First-principles data

Task: estimate the r2SCAN result for the (110) surface of Ru2FeAl in Fm-3m (ending in Ru2FeAl over Ru2FeAl).
Answer: moment within spheres of topmost atoms (Fe) 3.24 μB

Q: What does r2SCAN give for the (10-11) surface of hexagonal NiSe in P63/mmc (ending in half a plane of Ni over Se)?
A: The moment within spheres of topmost atoms (Ni) is 0.67 μB.

Task: estimate the r2SCAN result for the (101) surface of Ba2Mn3Sb2O2 in I4/mmm (ending in half a plane of MnO over Sb).
Answer: moment within spheres of topmost atoms (Mn) 4.01 μB

Q: What does r²SCAN+U give for the (011) farringtonite-type MgCo2(PO4)2 surface (O termination above Co, O, P and O)?
A: The moment within spheres of topmost atoms (Co) is 2.47 μB.

Q: What does r2SCAN give for the (100) surface of Heusler Ni2MnSn in Fm-3m (ending in half a plane of Ni over MnSn)?
A: The moment within spheres of topmost atoms (Mn) is 3.83 μB.

Q: What does r2SCAN give for the (100) EuHg surface in #221 (a half-occupied layer of Hg termination above Eu)?
A: The moment within spheres of topmost atoms (Eu) is 6.94 μB.

Task: estimate the r2SCAN result for the (10-1) double perovskite Ca2FeReO6 surface (a half-occupied layer of O termination above a half-occupied layer of O, O, Ca2FeRe, O, 2 O, 2 O and O).
Answer: moment within spheres of topmost atoms (Re) 0.29 μB and moment within spheres of topmost atoms (Fe) 3.38 μB

Task: estimate the r2SCAN result for the (101) Mn3As2 surface in #12 (As termination above As and 2 Mn).
Answer: moment within spheres of topmost atoms (Mn) 4.10 μB

Q: What does r2SCAN give for the (101) surface of ZrAg2 in I4/mmm (ending in half a plane of Zr over Ag)?
A: The moment within spheres of topmost atoms (Zr) is 0.77 μB.

Q: What does r2SCAN give for the (112) URhGa5 surface in #123 (2 Ga termination above URhGa)?
A: The moment within spheres of topmost atoms (U) is 2.41 μB.

Task: estimate the r²SCAN+U result for the (010) surface of Sr2FeUO6 in P21/c (ending in O over O).
Answer: moment within spheres of topmost atoms (Fe) 3.20 μB

Task: estimate the r²SCAN+U result for the (010) orthorhombic chromium vanadate surface (a half-occupied layer of Cr termination above 2 O).
Answer: moment within spheres of topmost atoms (Cr) 2.23 μB

Q: What does r2SCAN give for the (112) surface of Ba2CuWO6 in I4/mmm (ending in half a plane of O over O and Ba2CuWO2)?
A: The moment within spheres of topmost atoms (Cu) is 0.62 μB.

Task: estimate the r2SCAN result for the (111) ZnMn2S4 surface in #227 (a half-occupied layer of Mn termination above Zn).
Answer: moment within spheres of topmost atoms (Mn) 4.10 μB

Task: estimate the r2SCAN result for the (100) Sc4TeSe surface in #11 (Sc termination above Sc and Se).
Answer: moment within spheres of topmost atoms (Sc) 0.18 μB

Q: What does r²SCAN+U give for the (111) Mg2NiO3 surface in #12 (MgNiO2 termination above Mg2O2)?
A: The moment within spheres of topmost atoms (Ni) is 1.61 μB.